Simulation summary

tetragonal nickel polonide (NiPo) (space group P4/nmm), (102) slab, spin-unpolarized by r²SCAN+rVV10 → γ_surf 0.42 J/m2
monoclinic TiSe₂S (space group P2₁/m), (102) slab by r²SCAN+rVV10 → γ_surf 0.27 J/m2
tetragonal LuMn₂Al₄ (space group I4/mmm), (101) slab by r2SCAN → γ_surf 1.52 J/m2
rhombohedral Mn₆O₆TeF₆ (space group R-3), (0001) slab by r2SCAN → γ_surf 0.54 J/m2
rhombohedral Ti₂MoFe₆ (space group R-3m), (01-18) slab by r2SCAN → γ_surf 2.70 J/m2
orthorhombic Ti₂MnNiGe₂ (space group Pmn2₁), (112) slab by r²SCAN+rVV10 → γ_surf 2.05 J/m2
orthorhombic Sr₂CdAs₂ (space group Cmc2₁), (001) slab by r²SCAN+rVV10 (remark: may be polar) → γ_surf 0.88 J/m2
orthorhombic Cr₄CoAlB₄ (space group Pmm2), (001) slab by r2SCAN → γ_surf 2.15 J/m2
monoclinic FeNi₃GaGe₃ (space group Pm), (011) slab by PBEsol → γ_surf 1.57 J/m2
tetragonal BaClF₅ (space group I4/mcm), (001) slab by r2SCAN → γ_surf 0.15 J/m2
brookite (titania), (021) slab by r2SCAN → γ_surf 0.87 J/m2; vs experiment: TiO2 (brookite, Pbca): mean surface energy 1 J/m² (calorimetry)
rhombohedral SrCdInSb₂ (space group R-3m), (10-14) slab by r²SCAN+rVV10 → γ_surf 0.56 J/m2
monoclinic W₂Ga₂Al₂Si (space group C2/m), (401) slab by r2SCAN → γ_surf 1.80 J/m2
orthorhombic Lu₂Zr₂O₇ (space group Amm2), (102) slab by r2SCAN → γ_surf 1.06 J/m2
antiperovskite Ca3SnO (space group Pm-3m), (100) surface by r2SCAN (remark: may be polar) → γ_surf 1.08 J/m2
TlAgHg2Te4 (space group I-42m), (100) surface by r²SCAN+rVV10 → γ_surf 0.35 J/m2
orthorhombic Ca₂RhO₅ (space group Pna2₁), (100) slab by r2SCAN → γ_surf 0.91 J/m2
hexagonal PrGaAl (space group P-6m2), (10-11) slab by r2SCAN → γ_surf 1.12 J/m2
monoclinic Co₃Si₅ (space group C2/m), (10-1) slab, spin-unpolarized by r2SCAN → γ_surf 1.67 J/m2
tetragonal Hf₁₀MnSb₅ (space group I422), (211) slab by r2SCAN → γ_surf 1.66 J/m2
rhombohedral Nb₃O (space group R-3c), (10-14) slab by r2SCAN → γ_surf 2.09 J/m2
tetragonal YTh₂MnC₃ (space group P4/mmm), (211) slab by r2SCAN → γ_surf 1.22 J/m2
Mn3Co (space group P42/mnm), (110) surface by r2SCAN → γ_surf 1.77 J/m2
trigonal Zr₃O (space group P-31m), (2-1-11) slab by r2SCAN → γ_surf 1.69 J/m2